Relaxed structures from a DFT study of interstitial As at the Frank partial of interstitial type in Si (Fd-3m)

They can include metastable forms and reference structures, such as a clean host or a free molecule. Learned potentials proposed many of the starting structures, and made any amorphous part.

The defect in the dipole's cell (AsSi624, charge +1), relaxed in r2SCAN:
625
Lattice="20.0514 -20.3168 -0.0005 20.2121 20.3168 -0.0013 0 0 15.3992" pbc="T T T"
Si 25.356 -12.411 0.022
Si 18.654 -9.753 0.023
Si 14.126 -9.136 0.012
Si 20.902 -9.013 0.042
Si 14.139 -6.748 0.048
Si 29.935 4.301 0.021
Si 29.975 6.669 0
Si 25.572 6.822 0.045
Si 18.803 9.021 0.037
Si 25.584 9.213 0.006
Si 21.05 9.776 0.016
Si 14.334 12.39 0.019
Si 25.37 -10.072 0.061
Si 27.657 -9.556 0.105
Si 27.658 -7.18 0.125
Si 20.925 -6.663 0.08
Si 23.204 -5.985 0.1
Si 16.376 -5.887 0.071
Si 23.246 -3.608 0.138
Si 16.389 -3.509 0.119
Si 11.8 -2.799 0.123
Si 18.669 -2.734 0.127
Si 21.065 2.752 0.117
Si 27.936 2.835 0.093
Si 23.352 3.533 0.099
Si 16.463 3.602 0.137
Si 23.347 5.919 0.059
Si 16.505 5.977 0.098
Si 9.782 6.544 0.133
Si 18.784 6.67 0.076
Si 12.049 7.119 0.12
Si 12.047 9.495 0.104
Si 14.326 10.046 0.058
Si 29.941 -6.67 0.16
Si 29.966 -4.308 0.24
Si 25.534 -2.912 0.164
Si 18.724 -0.363 0.187
Si 21.004 0.378 0.183
Si 14.175 2.888 0.166
Si 9.76 4.151 0.178
Si 25.529 -0.486 0.274
Si 14.178 0.472 0.279
Si 11.914 -0.292 0.428
Si 27.801 0.246 0.415
Si 8.28 -1.327 1.472
Si 31.359 1.356 1.547
Si 5.99 -1.128 1.596
Si 33.653 1.162 1.595
Si 19.706 -19.145 1.74
Si 33.736 -1.101 1.697
Si 5.936 1.131 1.651
Si 3.823 1.954 1.738
Si 37.767 1.985 1.717
Si 22.054 18.357 1.727
Si 19.902 19.162 1.744
Si 17.567 -15.991 1.847
Si 6.374 -4.743 1.845
Si 8.496 -3.617 1.845
Si 35.836 -1.946 1.751
Si 22.114 16.017 1.833
Si 24.114 -16.067 1.87
Si 19.76 -15.203 1.86
Si 26.442 -13.266 1.946
Si 13.087 -13.183 1.878
Si 19.757 -12.872 1.902
Si 15.271 -12.215 1.895
Si 21.991 -12.15 1.922
Si 15.278 -9.858 1.931
Si 10.81 -9.536 1.903
Si 10.855 -7.162 1.895
Si 33.333 -4.747 1.902
Si 35.621 -4.248 1.873
Si 31.189 3.674 1.862
Si 6.36 4.729 1.9
Si 33.31 4.806 1.853
Si 28.823 7.285 1.922
Si 22.2 9.036 1.944
Si 28.879 9.653 1.911
Si 24.422 9.907 1.927
Si 17.702 12.156 1.916
Si 24.426 12.265 1.889
Si 19.934 12.888 1.895
Si 13.256 13.241 1.95
Si 26.605 13.251 1.872
Si 19.922 15.22 1.851
Si 28.745 -10.468 2.033
Si 22.012 -9.815 1.963
Si 24.288 -9.197 1.986
Si 17.507 -9.01 1.95
Si 24.309 -6.835 2.02
Si 17.523 -6.65 1.99
Si 26.591 -6.228 2.045
Si 12.98 -6.011 1.976
Si 19.785 -5.882 2.008
Si 12.969 -3.58 2.038
Si 19.817 -3.519 2.048
Si 24.487 2.746 2.041
Si 19.904 3.53 2.04
Si 26.746 3.608 2.013
Si 19.929 5.894 2.003
Si 26.73 6.063 1.964
Si 13.119 6.188 2.046
Si 22.191 6.672 1.982
Si 15.397 6.819 2.02
Si 8.696 7.473 2.043
Si 15.416 9.182 1.984
Si 17.688 9.818 1.958
Si 10.968 10.39 2.043
Si 31.019 -7.561 2.064
Si 26.624 -3.819 2.08
Si 28.904 -3.197 2.136
Si 22.105 -2.793 2.064
Si 15.232 -2.73 2.051
Si 22.134 -0.415 2.117
Si 17.579 0.423 2.119
Si 17.612 2.798 2.063
Si 10.797 3.147 2.136
Si 13.08 3.786 2.082
Si 15.311 -0.337 2.175
Si 24.4 0.347 2.167
Si 28.817 -0.747 2.428
Si 10.874 0.715 2.429
Si 8.813 -0.061 3.334
Si 30.84 0.066 3.378
Si 5.004 -1.911 3.542
Si 34.64 1.953 3.542
Si 32.521 -1.587 3.605
Si 2.843 -1.154 3.648
Si 36.791 1.176 3.647
Si 7.135 1.597 3.573
Si 20.727 -18.343 3.673
Si 36.828 -1.138 3.675
Si 2.814 1.157 3.659
Si 18.911 18.357 3.687
Si 20.831 -16.003 3.778
Si 23.048 -15.269 3.799
Si 16.469 -15.217 3.772
Si 23.079 -12.957 3.842
Si 16.436 -12.896 3.813
Si 18.649 -12.095 3.829
Si 11.959 -10.206 3.822
Si 7.564 -7.664 3.805
Si 9.704 -6.512 3.808
Si 5.166 -4.197 3.758
Si 9.722 -4.127 3.793
Si 32.246 -3.881 3.818
Si 7.443 3.875 3.822
Si 29.966 4.195 3.803
Si 34.513 4.244 3.763
Si 29.991 6.591 3.81
Si 32.126 7.748 3.801
Si 27.73 10.294 3.831
Si 21.046 12.117 3.825
Si 23.253 12.937 3.806
Si 16.616 12.954 3.843
Si 16.64 15.269 3.799
Si 23.212 15.257 3.765
Si 18.852 16.014 3.776
Si 25.359 -12.406 3.87
Si 25.375 -10.065 3.907
Si 18.652 -9.755 3.87
Si 14.121 -9.147 3.857
Si 20.901 -9.013 3.889
Si 14.136 -6.757 3.895
Si 20.924 -6.663 3.928
Si 23.203 -5.982 3.947
Si 16.372 -5.892 3.918
Si 23.339 5.915 3.914
Si 16.507 5.976 3.949
Si 18.785 6.668 3.926
Si 25.57 6.797 3.888
Si 18.803 9.021 3.887
Si 25.583 9.196 3.852
Si 21.049 9.774 3.866
Si 14.329 10.042 3.909
Si 14.342 12.386 3.874
Si 27.661 -9.545 3.951
Si 27.657 -7.164 3.965
Si 29.923 -6.594 3.978
Si 29.94 -4.194 4.022
Si 23.244 -3.606 3.985
Si 16.385 -3.514 3.968
Si 25.53 -2.902 4.009
Si 11.8 -2.8 3.973
Si 18.664 -2.738 3.976
Si 18.713 -0.366 4.036
Si 20.986 0.376 4.031
Si 21.05 2.75 3.973
Si 27.908 2.828 3.956
Si 14.178 2.888 4.017
Si 23.329 3.532 3.961
Si 16.468 3.6 3.988
Si 9.758 4.149 4.027
Si 9.782 6.541 3.982
Si 12.052 7.108 3.97
Si 12.053 9.478 3.954
Si 25.517 -0.476 4.119
Si 14.181 0.471 4.13
Si 11.916 -0.292 4.279
Si 27.773 0.293 4.262
Si 8.277 -1.326 5.319
Si 31.374 1.381 5.306
Si 5.988 -1.128 5.445
Si 33.66 1.158 5.443
Si 33.712 -1.105 5.536
Si 5.929 1.131 5.502
Si 19.727 -19.146 5.602
Si 35.819 -1.944 5.597
Si 3.814 1.953 5.588
Si 37.796 1.985 5.584
Si 22.058 18.355 5.59
Si 19.907 19.161 5.614
Si 24.113 -16.068 5.722
Si 17.564 -15.99 5.687
Si 19.757 -15.202 5.705
Si 13.088 -13.183 5.718
Si 19.757 -12.872 5.748
Si 15.271 -12.215 5.739
Si 10.811 -9.545 5.743
Si 10.856 -7.169 5.739
Si 6.371 -4.739 5.694
Si 33.327 -4.742 5.745
Si 35.618 -4.248 5.718
Si 8.494 -3.615 5.692
Si 31.196 3.678 5.697
Si 6.358 4.728 5.75
Si 33.313 4.807 5.693
Si 28.842 7.245 5.74
Si 28.888 9.625 5.742
Si 24.423 12.269 5.733
Si 19.935 12.887 5.749
Si 26.601 13.257 5.719
Si 19.927 15.218 5.706
Si 22.118 16.015 5.688
Si 26.441 -13.267 5.794
Si 21.991 -12.151 5.769
Si 15.277 -9.859 5.777
Si 22.011 -9.817 5.81
Si 24.286 -9.199 5.833
Si 17.506 -9.012 5.797
Si 17.52 -6.652 5.838
Si 12.981 -6.015 5.823
Si 26.731 6.059 5.816
Si 22.189 6.673 5.836
Si 22.198 9.038 5.795
Si 15.417 9.181 5.837
Si 17.689 9.816 5.811
Si 24.418 9.912 5.766
Si 17.704 12.153 5.772
Si 13.252 13.245 5.794
Si 28.743 -10.47 5.877
Si 31.012 -7.553 5.869
Si 24.306 -6.837 5.867
Si 26.587 -6.231 5.89
Si 19.782 -5.885 5.855
Si 26.62 -3.823 5.919
Si 12.97 -3.582 5.887
Si 19.812 -3.522 5.896
Si 22.098 -2.797 5.911
Si 15.233 -2.731 5.901
Si 24.481 2.743 5.895
Si 17.613 2.798 5.918
Si 19.905 3.53 5.9
Si 26.741 3.608 5.874
Si 13.079 3.786 5.933
Si 19.928 5.894 5.856
Si 13.119 6.187 5.899
Si 15.397 6.818 5.871
Si 8.695 7.472 5.89
Si 10.964 10.395 5.87
Si 28.899 -3.188 5.97
Si 22.115 -0.419 5.962
Si 15.313 -0.338 6.028
Si 24.371 0.342 6.005
Si 17.583 0.422 5.974
Si 10.796 3.147 5.986
Si 28.798 -0.734 6.256
Si 10.873 0.715 6.278
Si 30.837 0.106 7.138
Si 8.813 -0.062 7.182
Si 5.012 -1.913 7.396
Si 32.485 -1.58 7.444
Si 7.135 1.598 7.42
Si 34.642 1.958 7.385
Si 20.729 -18.343 7.537
Si 2.855 -1.153 7.503
Si 36.79 -1.139 7.533
Si 2.817 1.158 7.518
Si 36.788 1.175 7.497
Si 18.884 18.358 7.545
Si 20.822 -16.003 7.628
Si 23.041 -15.272 7.649
Si 16.478 -15.214 7.615
Si 7.568 -7.664 7.643
Si 5.168 -4.199 7.611
Si 9.722 -4.125 7.638
Si 29.979 4.206 7.643
Si 34.526 4.251 7.601
Si 30 6.601 7.65
Si 32.135 7.756 7.643
Si 16.633 15.273 7.649
Si 23.215 15.253 7.618
Si 18.846 16.014 7.627
Si 23.073 -12.961 7.692
Si 16.44 -12.893 7.657
Si 25.353 -12.414 7.719
Si 18.651 -12.095 7.675
Si 11.961 -10.198 7.667
Si 18.651 -9.756 7.717
Si 14.125 -9.143 7.704
Si 20.898 -9.018 7.737
Si 14.139 -6.754 7.744
Si 9.706 -6.51 7.651
Si 32.237 -3.883 7.66
Si 7.444 3.877 7.671
Si 25.566 6.833 7.719
Si 18.803 9.021 7.74
Si 25.581 9.22 7.691
Si 21.049 9.776 7.717
Si 27.739 10.293 7.66
Si 21.048 12.117 7.677
Si 14.335 12.391 7.722
Si 23.257 12.932 7.658
Si 16.61 12.957 7.693
Si 25.366 -10.076 7.755
Si 27.653 -9.561 7.797
Si 27.646 -7.187 7.806
Si 20.918 -6.669 7.776
Si 29.924 -6.654 7.796
Si 23.195 -5.995 7.795
Si 16.375 -5.89 7.767
Si 29.944 -4.288 7.804
Si 23.232 -3.62 7.831
Si 16.389 -3.511 7.818
Si 11.8 -2.799 7.821
Si 18.668 -2.736 7.828
Si 21.064 2.751 7.832
Si 27.924 2.817 7.803
Si 23.35 3.534 7.823
Si 16.463 3.601 7.839
Si 23.346 5.92 7.766
Si 16.505 5.976 7.8
Si 9.781 6.544 7.831
Si 18.783 6.67 7.778
Si 12.048 7.119 7.817
Si 12.046 9.496 7.798
Si 14.325 10.046 7.758
Si 25.516 -2.935 7.854
Si 25.47 -0.508 7.945
Si 18.724 -0.364 7.894
Si 21.005 0.377 7.894
Si 14.176 2.888 7.867
Si 9.759 4.151 7.876
Si 14.18 0.471 7.98
Si 11.915 -0.292 8.127
Si 27.7 0.236 8.085
Si 31.382 1.431 9.072
Si 8.284 -1.328 9.17
Si 5.996 -1.128 9.297
Si 33.653 1.165 9.28
Si 33.642 -1.096 9.399
Si 5.937 1.131 9.354
Si 3.824 1.954 9.441
Si 37.77 1.985 9.445
Si 22.057 18.355 9.436
Si 19.708 -19.144 9.459
Si 17.552 -15.99 9.541
Si 6.377 -4.747 9.543
Si 8.498 -3.619 9.542
Si 35.766 -1.936 9.46
Si 31.225 3.727 9.543
Si 33.34 4.831 9.53
Si 22.115 16.015 9.537
Si 19.906 19.162 9.458
Si 24.112 -16.066 9.571
Si 19.748 -15.207 9.558
Si 26.44 -13.265 9.644
Si 13.104 -13.159 9.56
Si 19.747 -12.878 9.599
Si 15.286 -12.204 9.585
Si 21.98 -12.163 9.62
Si 15.284 -9.848 9.625
Si 10.818 -9.528 9.588
Si 17.512 -9.006 9.646
Si 10.856 -7.157 9.585
Si 33.318 -4.737 9.591
Si 35.608 -4.244 9.568
Si 6.358 4.729 9.599
Si 26.733 6.129 9.644
Si 28.862 7.284 9.579
Si 22.2 9.04 9.645
Si 28.889 9.654 9.583
Si 24.424 9.908 9.621
Si 17.701 12.156 9.622
Si 24.428 12.265 9.586
Si 19.933 12.888 9.598
Si 13.245 13.248 9.645
Si 26.609 13.247 9.566
Si 19.922 15.22 9.557
Si 28.741 -10.468 9.728
Si 21.996 -9.833 9.66
Si 24.269 -9.227 9.683
Si 31.004 -7.543 9.728
Si 24.277 -6.874 9.715
Si 17.526 -6.646 9.688
Si 26.553 -6.293 9.738
Si 12.984 -6.008 9.671
Si 19.788 -5.881 9.706
Si 12.97 -3.578 9.736
Si 19.821 -3.516 9.748
Si 28.873 -3.419 9.741
Si 19.9 3.531 9.746
Si 26.766 3.702 9.662
Si 19.928 5.895 9.705
Si 13.117 6.192 9.746
Si 22.189 6.677 9.684
Si 15.395 6.82 9.72
Si 8.695 7.473 9.741
Si 15.414 9.183 9.685
Si 17.687 9.819 9.661
Si 10.96 10.403 9.726
Si 26.577 -3.912 9.758
Si 22.112 -2.796 9.765
Si 15.235 -2.728 9.75
Si 22.15 -0.413 9.83
Si 17.581 0.424 9.823
Si 17.61 2.799 9.766
Si 24.522 2.753 9.763
Si 10.796 3.149 9.836
Si 13.078 3.789 9.782
Si 28.694 -1.079 9.906
Si 15.312 -0.337 9.877
Si 24.431 0.34 9.875
Si 10.875 0.716 10.128
Si 30.633 -0.077 10.617
Si 8.817 -0.063 11.033
Si 5.014 -1.915 11.243
Si 34.586 1.971 11.239
Si 32.391 -1.562 11.315
Si 2.856 -1.155 11.348
Si 7.14 1.597 11.272
Si 20.733 -18.343 11.383
Si 36.793 -1.133 11.368
Si 2.82 1.157 11.364
Si 36.745 1.181 11.358
Si 18.885 18.361 11.385
Si 20.823 -16.003 11.478
Si 23.042 -15.272 11.499
Si 16.465 -15.214 11.473
Si 23.072 -12.961 11.543
Si 16.431 -12.891 11.513
Si 18.645 -12.097 11.529
Si 11.991 -10.129 11.518
Si 7.571 -7.67 11.498
Si 9.709 -6.514 11.504
Si 5.17 -4.202 11.458
Si 9.724 -4.128 11.49
Si 32.22 -3.882 11.509
Si 7.444 3.877 11.521
Si 34.502 4.263 11.465
Si 30.171 4.497 11.518
Si 30.087 6.806 11.507
Si 32.212 7.855 11.497
Si 25.586 9.21 11.55
Si 27.743 10.286 11.518
Si 21.048 12.118 11.526
Si 23.258 12.932 11.508
Si 16.607 12.962 11.543
Si 16.625 15.28 11.5
Si 23.215 15.253 11.466
Si 18.84 16.017 11.476
Si 25.353 -12.414 11.571
Si 25.366 -10.076 11.608
Si 18.647 -9.757 11.57
Si 14.15 -9.109 11.556
Si 20.894 -9.023 11.59
Si 14.149 -6.73 11.594
Si 20.914 -6.674 11.629
Si 23.193 -6.011 11.649
Si 16.384 -5.878 11.618
Si 28.09 3.414 11.602
Si 23.345 5.923 11.612
Si 16.505 5.977 11.648
Si 18.783 6.67 11.626
Si 25.573 6.818 11.583
Si 18.803 9.022 11.588
Si 12.045 9.496 11.65
Si 21.049 9.776 11.567
Si 14.324 10.046 11.607
Si 14.333 12.391 11.569
Si 27.653 -9.562 11.652
Si 27.645 -7.188 11.665
Si 29.918 -6.64 11.675
Si 29.928 -4.264 11.709
Si 23.23 -3.64 11.687
Si 16.393 -3.503 11.668
Si 25.521 -2.982 11.707
Si 11.801 -2.8 11.672
Si 18.672 -2.731 11.677
Si 18.724 -0.361 11.739
Si 21.001 0.38 11.738
Si 21.057 2.752 11.673
Si 14.175 2.89 11.716
Si 23.338 3.54 11.659
Si 16.463 3.602 11.688
Si 9.759 4.152 11.726
Si 9.781 6.545 11.681
Si 12.048 7.12 11.668
Si 25.507 -0.562 11.838
Si 14.18 0.472 11.829
Si 11.915 -0.292 11.978
As 29.301 1.389 12.001
Si 27.857 -0.487 12.059
Si 8.284 -1.329 13.02
Si 5.995 -1.129 13.145
Si 33.519 1.18 13.095
Si 33.624 -1.08 13.22
Si 5.938 1.13 13.202
Si 19.713 -19.145 13.3
Si 35.754 -1.917 13.278
Si 3.825 1.954 13.288
Si 37.776 1.985 13.283
Si 22.06 18.354 13.281
Si 19.91 19.162 13.299
Si 24.113 -16.066 13.421
Si 17.555 -15.99 13.39
Si 19.751 -15.204 13.407
Si 13.117 -13.111 13.437
Si 15.297 -12.181 13.45
Si 10.819 -9.529 13.449
Si 10.857 -7.158 13.443
Si 6.377 -4.747 13.392
Si 33.31 -4.739 13.441
Si 35.596 -4.229 13.415
Si 8.498 -3.619 13.392
Si 31.26 1.627 13.418
Si 6.359 4.729 13.45
Si 33.382 4.895 13.427
Si 24.428 12.264 13.436
Si 19.933 12.889 13.447
Si 26.609 13.247 13.418
Si 19.922 15.221 13.403
Si 22.116 16.014 13.385
Si 26.441 -13.266 13.495
Si 19.75 -12.874 13.45
Si 21.985 -12.156 13.471
Si 15.291 -9.831 13.483
Si 22.005 -9.823 13.512
Si 24.281 -9.212 13.537
Si 17.517 -8.998 13.501
Si 17.528 -6.64 13.541
Si 12.984 -6.008 13.525
Si 31.234 3.92 13.53
Si 26.737 6.111 13.519
Si 22.19 6.676 13.533
Si 28.859 7.287 13.452
Si 22.201 9.039 13.494
Si 15.414 9.183 13.534
Si 28.888 9.656 13.452
Si 17.687 9.819 13.509
Si 24.425 9.908 13.473
Si 17.701 12.155 13.468
Si 13.246 13.247 13.492
Si 28.742 -10.47 13.582
Si 31.007 -7.549 13.591
Si 24.299 -6.853 13.573
Si 26.582 -6.262 13.599
Si 19.79 -5.878 13.558
Si 26.614 -3.863 13.641
Si 12.971 -3.577 13.588
Si 19.822 -3.514 13.598
Si 22.113 -2.794 13.614
Si 15.235 -2.728 13.6
Si 17.611 2.799 13.614
Si 24.518 2.752 13.568
Si 19.901 3.532 13.594
Si 26.775 3.671 13.576
Si 13.077 3.789 13.632
Si 19.929 5.896 13.553
Si 13.117 6.192 13.596
Si 15.395 6.82 13.57
Si 8.695 7.473 13.592
Si 10.962 10.4 13.58
Si 22.147 -0.412 13.663
Si 15.312 -0.336 13.726
Si 24.422 0.347 13.722
Si 17.581 0.424 13.671
Si 10.796 3.149 13.686
Si 28.933 -3.4 13.756
Si 10.873 0.716 13.978
Si 28.863 -1.061 14.147
Si 8.815 -0.063 14.883
Si 30.824 0.02 15.023
Si 5.013 -1.916 15.091
Si 7.139 1.597 15.121
Si 34.568 1.959 15.053
Si 20.734 -18.343 15.227
Si 32.527 -1.598 15.187
Si 2.856 -1.154 15.195
Si 36.787 -1.134 15.202
Si 2.821 1.157 15.211
Si 36.735 1.181 15.179
Si 18.881 18.362 15.22
Si 20.825 -16.003 15.326
Si 23.043 -15.27 15.348
Si 16.485 -15.216 15.331
Si 5.17 -4.202 15.308
Si 9.723 -4.126 15.342
Si 34.532 4.25 15.333
Si 16.626 15.279 15.34
Si 23.215 15.253 15.316
Si 18.841 16.018 15.321
Si 23.075 -12.959 15.392
Si 16.44 -12.892 15.369
Si 18.652 -12.093 15.382
Si 11.961 -10.184 15.379
Si 7.568 -7.664 15.353
Si 9.707 -6.511 15.358
Si 32.246 -3.897 15.378
Si 7.445 3.877 15.371
Si 32.134 7.776 15.365
Si 27.739 10.295 15.379
Si 21.048 12.117 15.374
Si 23.258 12.932 15.358
Si 16.608 12.962 15.387
